* the reactant complex of the gas-phase oxidative addition Ru(Me-amd)2(CO) + HCl → RuH(Me-amd)2Cl(CO), singlet; Me-amd: N,N'-dimethylacetamidinate: r²SCAN-D4//ωB97X-D3(BJ) (remark: not checked against measurements) ΔH_298 with respect to the isolated reactants -24.0 kJ/mol
* pre-reaction complex of the gas-phase ligand exchange InCl3 + Zn(C2H5)2 → In(C2H5)Cl2 + Zn(C2H5)Cl, spin singlet: PBE0-D3(BJ)//ωB97X-D3(BJ) (remark: not checked against measurements) ΔH_298 with respect to the isolated reactants -35.0 kJ/mol
* reactant complex of the gas-phase reaction MoCp2 + HOSiH2OSiH2OH → MoH(OSiH2OSiH2OH)Cp2, triplet; second reactant: a molecular model of a pair of neighbouring silanols; surface modeled: silica: ωB97M-V//ωB97X-D3(BJ) (remark: not checked against measurements) ΔH_298 with respect to the isolated reactants -46.1 kJ/mol
* product complex of the gas-phase protolysis Ru(C2H5)Cp(CO)2 + HCl → Ru(C2H5)Cl(CO)2 + CpH, spin singlet: ωB97M-V//ωB97X-D3(BJ) (remark: not checked against measurements) ΔH_298 with respect to the isolated reactants 19.0 kJ/mol
* pre-reaction complex of the gas-phase ligand exchange NbCl5 + Al(C2H5)3 → Nb(C2H5)Cl4 + Al(C2H5)2Cl, spin singlet: ωB97M-V//ωB97X-D3(BJ) (remark: not checked against measurements) ΔH_298 with respect to the isolated reactants -37.4 kJ/mol
* an intermediate of the gas-phase protolysis Pt(MeCp)(CH3)3 + HCl → Pt(MeCp)(CH3)2Cl + CH4, singlet, whose only reacting bonds are the old Pt-C and the new H-C: ωB97M-V//ωB97X-D3(BJ) (remark: not checked against measurements) ΔH_298 with respect to the isolated reactants 106.9 kJ/mol
* the reactant complex of the gas-phase protolysis Rh(Me-amd)(CO)2 + HI → RhI(CO)2 + HMe-amd, singlet; HMe-amd: N,N'-dimethylacetamidine, Me-amd: N,N'-dimethylacetamidinate: PW6B95-D3(BJ)//ωB97X-D3(BJ) (remark: not checked against measurements) ΔH_298 with respect to the isolated reactants -35.7 kJ/mol
* product complex for the gas-phase ligand-exchange reaction TiF4 + SiH(CH3)3 → TiHF3 + SiF(CH3)3, spin singlet: PBE0-D3(BJ)//ωB97X-D3(BJ) (remark: not checked against measurements) ΔH_298 with respect to the isolated reactants 14.5 kJ/mol
* reactant complex of the gas-phase abstraction Ir(EtCp)(chd) + CH3 → Ir(cyclo[CH2CHCHCHCHCH])(EtCp) + CH4, doublet; chd: 1,3-cyclohexadiene: r²SCAN-D4//ωB97X-D3(BJ) (remark: not checked against measurements) ΔH_298 with respect to the isolated reactants -1.8 kJ/mol
* the reactant complex of the gas-phase protolysis RhCl(CO)2 + N2H4 → Rh(NH2NH)(CO)2 + HCl, singlet: ωB97M-V//ωB97X-D3(BJ) (remark: not checked against measurements) ΔH_298 with respect to the isolated reactants -159.8 kJ/mol
* reactant complex of the gas-phase reaction Hf(N(CH3)2)3Cp + cyclo[NHSiH2NHSiH2] → Hf(cyclo[NSiH2NHSiH2])(N(CH3)2)2Cp + HN(CH3)2, singlet; second reactant: a molecular model of a silazane ring of two Si; surface modeled: silicon nitride: ωB97M-V//ωB97X-D3(BJ) (remark: not checked against measurements; a structure keeps a stray imaginary mode) ΔH_298 with respect to the isolated reactants -52.3 kJ/mol
* an intermediate of the gas-phase ligand exchange AlCl3 + Al(C2H5)3 → Al(C2H5)Cl2 + Al(C2H5)2Cl, singlet, with both the old and the new bonds: PW6B95-D3(BJ)//ωB97X-D3(BJ) (remark: not checked against measurements) ΔH_298 with respect to the isolated reactants -133.7 kJ/mol